| formula | symmetry | system | theory | remark | result |
|---|---|---|---|---|---|
| anatase TiO₂ | I4₁/amd, tetragonal | Bi_Ti defect, overall spin moment 0 μB when the defect charge is +1, 1 μB when it is 0 | DD-r2SCAN | one charge is never the lowest (negative U); such values missed their lab check | Franck–Condon shift dFC in charge state +1, from the geometry of charge state 0 1.04 eV; mean number of phonons emitted (Huang–Rhys factor) on relaxing in charge state +1 from the charge 0 geometry 16; effective harmonic phonon energy of the q = +1 potential energy curve in the +1/0 configuration coordinate diagram 59 meV; Franck–Condon shift dFC in charge state 0, from the geometry of charge state +1 0.97 eV; mean number of phonons emitted (Huang–Rhys factor) on relaxing in charge state 0 from the charge +1 geometry 16; effective harmonic phonon energy of the q = 0 potential energy curve in the +1/0 configuration coordinate diagram 54 meV |
| GaN | - | Li_Ga-Mg_Ga associate, overall spin moment 2 μB when the defect charge is +1, 1 μB when it is 0 | HISS | the same atoms are lower as another defect | total mass-weighted distortion ΔQ (+1/0) 2.30 amu^½ Å; max. atomic displacement, +1/0 0.14 Å |
| amorphous indium-gallium oxide (3:1 In:Ga) | - | O atom (of a hydroxyl; neighbours In at 2.19 Å (which has 5 O), In at 2.21 Å (6 O); H at 0.972 Å; 0.97 Å from the defect) at interstitial H (charge +1; as a hydroxyl; nearest metals In at 2.4 Å, In at 2.6 Å, Ga at 2.8 Å, In at 2.8 Å and In at 3.0 Å) | r2SCAN with half a core hole | such values missed their lab check; a learned potential made the glass; includes a lasting rearrangement of the glass | O K-edge absorption onset shift relative to the same atom without the defect 2.31 eV; change in oxygen K-edge X-ray absorption centroid energy from that of the same atom without the defect 1.22 eV |
| clean Ge(111)-(2×2) with adatoms | - | reaction NH3(g) → NH2* + H* (dissociative adsorption; NH2 goes to the Ge adatom and H to the Ge rest atom) at an adatom and the nearest rest atom (bare Ge and bare Ge), surface supercell of 1.66 nm² | transition-state theory on RPBE//r2SCAN+rVV10 | r2SCAN+rVV10 missed its lab check on barriers | log10(rate/s⁻¹) per free site from the gas at 1 Torr, 300 °C -5.2; log10(rate/s⁻¹) per free site from the gas at 1 Torr, 400 °C -4.1; log10(rate/s⁻¹) per free site from the gas at 1 Torr, 500 °C -3.3 |
| diffusion of N along the (112̄2)[11̄00] symmetric tilt GB in hcp Ru | - | - | RPBE | the same calculation in r2SCAN missed its lab check | diffusion activation energy along [11̄00], including any defect formation 0.96 eV; diffusion activation energy along [112̄3̄], including any defect formation 0.81 eV; minimum activation energy over directions, referenced to bulk diffusion -0.06 eV; segregation-corrected activation energy difference, Qgb + E_seg − Q_bulk (easiest direction) -0.69 eV |
| ZrHfO₄ | Pc, monoclinic | Y_Hf-Y_Zr associate, polar orthorhombic phase, Hf and Zr in alternate (001) planes, charge -1, spin 1/2, about C1 symmetry, nucleus: Y with 7 O at 2.20 to 2.34 Å, part of the defect, 3.9 Å from the atom with the most spin | r2SCAN on HSE06 geometries | this charge is never the stable one | spin-up minus spin-down electron count in the atom's Voronoi cell -0.001 electrons |
| Si₀.₅Ge₀.₅ grown pseudomorphically on Si(001) | - | Si atom (bonded to 2 Si at 2.34 to 2.35 Å and 2 Ge at 2.38 to 2.44 Å; 3.9 Å from the defect's centre; 4.9 Å into the Si0.5Ge0.5 from the interface) at a Si vacancy (charge -2; 7.7 Å into the Si0.5Ge0.5 from the interface) in a stack | PBEsol ΔSCF on HSE06 geometries | atoms' shifts narrowly missed their lab check; one small model of the interface; not converged with the cell's size; the frozen core made Si's shifts 12% too large in test molecules | Si 2p CLS vs. the same atom with the defect absent -0.63 eV; initial-state Si 2p binding energy shift relative to the same atom in the defect-free structure -0.54 eV; final-state (screening) contribution to the Si 2p binding energy shift relative to the same atom in the defect-free structure -0.09 eV |
| amorphous In-Ga-Zn-O (In:Ga:Zn = 5:1:6) | - | Zn atom (bonded to 4 O; 2.43 Å from the defect) at interstitial H (charge +1; as a hydroxyl; nearest metals Zn at 2.4 Å, Zn at 2.4 Å, In at 2.6 Å, Ga at 2.7 Å and In at 2.9 Å) | r2SCAN | not checked against measurements; a learned potential made the glass; without the cell's charged background, about 0.2 eV higher per unit of positive charge; with the core hole its sign may differ | Zn 1s XPS binding energy shift (initial-state approximation) referenced to the mean of all Zn sites in the defect-free film -0.11 eV; Zn 1s binding energy shift in the initial-state approximation, relative to the same atom without the defect 0.40 eV |
| single Cu adatom on Cl-covered Co(0001) (θ_Cl = 0.25 ML) | - | - | RPBE | a lower site may have been missed; the adatom is metastable, as it's lower once it enters or rearranges the surface; the added element's arrangement is assumed | nearest-neighbor Co distance at the lowest-energy site 2.38 Å; height above the topmost atom of the clean surface at the most stable adsorption site 0.04 Å; net atomic charge from Bader analysis at the most stable site 0.08 e; Hirshfeld spin moment (absolute value) of the adsorbed atom at its global-minimum adsorption site 0.09 μB |
| an O vacancy with added H near the interface of SiO2 on the polar faces of GaN | - | 2.5 Å into the amorphous SiO2 from interface 1, the Ga face, (0001), of GaN against SiO2 | r2SCAN | one site in one model; the passivant doesn't stay bonded at the defect; not checked against measurements | passivation reaction energy Er (products minus reactants) using H₂ molecules as the reference, with the Fermi level halfway between the GaN band edges -0.83 eV |
| Zn+Ge co-substituted rocksalt GaN (cation-site fractions: 8.33% Zn, 8.33% Ge) | - | zero external stress, random alloy modelled by one Ga₄₀Zn₄Ge₄N₄₈ SQS | r2SCAN | not checked against measurements | lattice constant a 4.224 Å |
| aqueous cleavage of the Si-O bond of Si(OH)F2-OH by two HF | - | 3 extra explicit H2O, [preassociated etchant] = 1 M, associative mechanism | DLPNO-CCSD(T)/CBS//B3LYP-D4 plus ωB97M-V/SMD solvation | this method missed its lab check; the change with temperature is unreliable | common logarithm of the transition-state theory (TST) rate per bond per second with 1 molar pre-associated etchant at 80 °C 3.9 |
| α-cristobalite SiO2(101) with 4.9 single silanols per nm² | - | band of the O-H stretch of OH bonded to Ru (one mode per cell) at the reacting site after the step O-Ru(C5H5)* + H2O → O-Ru(OH)* + CpH (earlier: RuCp2 binds at O-H and loses Cp as CpH), 1.6 nm² cell | PBEsol | such values missed their lab check in r2SCAN+rVV10; the product may have lower forms | ω_harm 3615 cm⁻¹ |
| atomic B on the Sc-terminated ScSi(010) surface | - | axes c < a < b, 1.7 B atoms/nm², most stable site | RPBE on rescaled rev-vdW-DF2 geometries | the same calculation in rev-vdW-DF2 missed its lab check on pure metals | ΔE_B = E(B*) + (3/2) E(H₂, gas) − E(*) − E(BH₃, gas) 0.77 eV |
| amorphous In-Ga-Zn-O (In:Ga:Zn = 10:1:1) | - | O atom (bonded to 3 In and 1 Ga at 1.84 to 2.36 Å), sample 7, generated by quenching, no defect introduced | HSE06 on r2SCAN geometries | such values missed their lab check; a learned potential made the glass | nuclear quadrupole coupling constant C_Q of ¹⁷O -2.36 MHz |
| gas-phase protolysis ScCp2Cl + HI → ScCpClI + CpH | - | - | transition-state theory with Eckart tunneling on ωB97M-V//ωB97X-D3(BJ) | this method missed its lab check on rates | log10 of the high-pressure-limit rate constant (cm³ molecule⁻¹ s⁻¹) at 100 °C -17.2; log10 of the high-pressure-limit rate constant (cm³ molecule⁻¹ s⁻¹) at 200 °C -16.5; log10 of the high-pressure-limit rate constant (cm³ molecule⁻¹ s⁻¹) at 300 °C -16.1; log10 of the high-pressure-limit rate constant (cm³ molecule⁻¹ s⁻¹) at 400 °C -15.8 |